Simulation summary

| Compound | Case | Theory | Remark | Electromechanical coupling coefficient k_t² [%] |
|---|---|---|---|---|
| Mg-Si co-doped wurtzite Al0.75Sc0.25N with 8.33% Mg and 8.33% Si on the cation sites | zero pressure, one Al28Sc12Si4Mg4N48 SQS | DFT-HSE06 | the same calculation in r2SCAN+rVV10 missed its lab check | 16.4 |
| Sr-Ge co-doped wurtzite GaN with 12.5% Sr and 12.5% Ge on the cation sites | zero pressure, one Ga36Sr6Ge6N48 SQS | DFT-r2SCAN | not checked against measurements | 1.3 |
| Zn-Hf co-doped wurtzite Al0.67Sc0.33N with 8.33% Zn and 8.33% Hf on the cation sites | zero pressure, one Al24Sc16Hf4Zn4N48 SQS | DFT (LDA) | the same calculation in r2SCAN+rVV10 missed its lab check; functionals disagree widely | 47.6 |
| Zn-Ti co-doped wurtzite GaN with 8.33% Zn and 8.33% Ti on the cation sites | (0001) film, 0% epitaxial strain, one Ga40Zn4Ti4N48 SQS supercell | r2SCAN+rVV10 | not checked against measurements | 2.1 |
| wurtzite Al0.67Sc0.33N with Si on 4.17% of the cation sites and C on 4.17% of the anion sites | stress-free, one quasi-random Al30Sc16Si2C2N46 cell | r2SCAN+rVV10 | this method missed its lab check | 18.9 |
| wurtzite ZnO with Cd on 33.3% of the cation sites | stress-free, one quasi-random Zn32Cd16O48 cell | DFT-r2SCAN | not checked against measurements | 10.5 |
| Zn-Ti co-doped wurtzite AlN with 8.33% Zn and 8.33% Ti on the cation sites | (0001) film, -1% epitaxial strain, one Al40Zn4Ti4N48 SQS supercell | DFT-r2SCAN | the same calculation in r2SCAN+rVV10 missed its lab check | 5.6 |
| GaN (wurtzite), B content 8.33% of cation sites | (0001) film, -2% epitaxial strain, one Ga44B4N48 SQS supercell | DFT (LDA) | not checked against measurements | 0.4 |